| compound | case | theory | remark | transition level above valence band of amorphous Si3N4 (+2/0) [eV] | transition level above valence band of amorphous Si3N4 (+1/0) [eV] |
|---|---|---|---|---|---|
| O vacancy near the interface of a SiO2 layer on top of Si3N4 | 0.2 Å into the amorphous SiO2 from interface 2, at a site bonded to 2 Si | TASK | one site in one model; one charge is only metastable; the defect moves or rebonds away from this site; the same calculation in HSE06 missed its lab check | -0.29 | -0.72 |